Simulation summary

- ZrWMo2S8 (P3m1), Bi on the Zr site, 1 out of 4: mBEEF DOS near EF (about ±0.4 eV) 0.120 states/eV per atom
- Hf4Zr3N8 (C2/m), W on the Zr site (site 2 of 2), 1 out of 6: PET-MAD-S 1.6 (machine-learned potential) energy of substitution 3.7 eV
- Cs4HgP2(11-20) surface (R-3m), film thickness 15.3 Å: hybrid DFT (HSE06) electron affinity (EA) 1.6 eV
- B2 NiMn (Pm-3m): r2SCAN+SOC DOS near EF (about ±0.4 eV) 0.470 states/eV per atom, maximum spin magnetic moment on a single atom 3.833 μB, magnitude of the largest atomic orbital magnetic moment 0.047 μB
- Pb2AlTaO6 (R-3), neutral antisite Ta on the Pb sublattice, supercell size: 40 atoms: DFT (PBEsol) (remark: doubtful) maximum spin magnetic moment on a single atom 0.917 μB
- CaZnIn(10-10) surface (P-62m), film thickness 12.6 Å: hybrid DFT (HSE06) DOS near EF (about ±0.2 eV) 0.393 states/eV per atom
- Cr5Mn, (100) film, about 13 Å thick ({100} on the underlying cubic axes), with Mo for the outermost Cr: HSE12s work function φ 4.7 eV
- TaNi(0 0 1) surface (P4/nmm), film thickness 11.5 Å: WC work function φ 3.8 eV